Simulation summary

r²SCAN run on FeCrHf (space group #74) finished: quadrupole coupling size (Cr) = 10.5 MHz, highest NQR line (Cr) = 5.27 MHz, field gradient Vzz (Fe) = -3.93 ×10²¹ V/m², field gradient's asymmetry (Fe) = 0.45
r2SCAN+rVV10 run on Y6SiAs2Te3 (space group #12) finished: absorption of a small sphere in water (400 to 700 nm) = 12 μm²/μm³, absorption of a small sphere in water (700 to 1350 nm) = 10 μm²/μm³